revPBE predicts that cubic Ru2TaTi in Fm-3m (at 3 GPa) has a lowest ω_opt(Γ) (< 0 if imaginary) of 165.9 1/cm.